(2×2)-O/Ru(0001) (0.25 ML, hcp hollow), Se atom (in HSe; bonded to H, and to 3 Ru of the surface) of reacted H2Se (split into HSe (on Ru) and H (on Ru)), at a coverage of 0.99/nm² / PBEsol ΔSCF on r²SCAN+rVV10 geometries (remark: its lab check passed, but had no case like this; its calibration, in a metal, may not carry over; other products may be lower) / BE(Se 3d5/2) relative to the Fermi edge with single-line experimental calibration 54.49 eV
clean Rh(111), Se atom (bonded to 2 H, and to Rh of the surface) of intact adsorbed H2Se, at a coverage of 1.01/nm² / PBEsol ΔSCF on r²SCAN+rVV10 geometries (remark: its lab check passed, but had no case like this; its calibration, in a metal, may not carry over; at best metastable, as a reacted form is lower) / BE(Se 3d5/2) relative to the Fermi edge with single-line experimental calibration 55.76 eV